Simulation summary

silver gallium telluride in I-42d, tetragonal, biaxial ε∥ = -1.5%, (110) plane / PET-OMat-S (machine-learned potential) (remark: without LO-TO splitting) / highest Γ-point phonon frequency 196 1/cm
TiNb2C2 in Immm, orthorhombic / HSE06 (remark: without LO-TO splitting) / highest Γ-point phonon frequency 660 1/cm